Calculated properties

DFT-r2SCAN gives lutetium trichloride (#162) a magnetic moment of 0.00 μB per atom. DFT-r2SCAN predicts that Na2OsO4 (#189) has a magnetic moment of 0.00 μB per atom. DFT-PBE predicts that U5Ge3 (#193) has a magnetic moment of 0.49 μB per atom. DFT-r2SCAN predicts that CaPt2Cd (#139) has a magnetic moment of 0.00 μB per atom. DFT-r2SCAN gives LiErO2 (I4/mcm) (remark: 4f moments left out) a magnetic moment of 0.00 μB per atom. r²SCAN+U gives cubic rubidium hexafluorotitanate(IV) a magnetic moment of 0.00 μB per atom. HSEsol predicts that TlI-type silver monochloride has a magnetic moment of 0.00 μB per atom. DFT-r2SCAN gives Na2Ba2Ir2O9 (#164) a magnetic moment of 0.00 μB per atom. DFT-r2SCAN gives LiMo3Se3 (C2/m) a magnetic moment of 0.00 μB per atom. DFT-r2SCAN predicts that TaNiB (#63) has a magnetic moment of 0.00 μB per atom. DFT-PBE gives LiBa3Bi2 (I4/mmm) a magnetic moment of 0.00 μB per atom. DFT-r2SCAN predicts that GdCrC2 (#194) has a magnetic moment of 0.00 μB per atom. DFT-PBEsol gives KAcTe2 (#194) a magnetic moment of 0.00 μB per atom. DFT-r2SCAN gives LaMn2GeN (#63) a magnetic moment of 0.00 μB per atom. DFT-r2SCAN predicts that Li3EuMoN4 (#23) has a magnetic moment of 0.67 μB per atom. DFT-r2SCAN gives SrFeO2F (#123) a magnetic moment of 0.00 μB per atom.